First-principles data

compound  symmetry  system  functional  remark  result
Pd$_{2}$GeSi  Pmc2$_{1}$  -  LAK  doubtful: it includes the strain energy of another functional's geometry  formation energy per atom -0.3 eV/atom
Cd$_{3}$SeTe$_{2}$(100) surface  Imm2  6.8 Å film  WC  -  theoretical smallest direct gap 1.696 eV
BeCo  Pm-3m  neutral Be-on-Co antisite, 32-atom cell  GGA-PBE  doubtful  total spin magnetic moment of the cell 4.473 μB
CsLaNF  R3m  (11-20) surface, 7.7 Å film  PBE0@PBE  -  theoretical E$_{g}$ 2.2 eV